DFT results

tetragonal V$_{4}$MnAl (P4/mmm, no. 123), titanium atom occupying a vanadium lattice site (next to 4 Al, 1 Mn and 9 V), 1/16 substitution; r2SCAN+SOC; DOS within ~0.4 eV of E$_{F}$ 0.999 states/eV per atom
tetragonal Mg$_{3}$ScNi$_{4}$ (P4/mmm, no. 123), (110) face, 4.4-Å-thick slab; r2SCAN+rVV10; vacuum work function 3.49 eV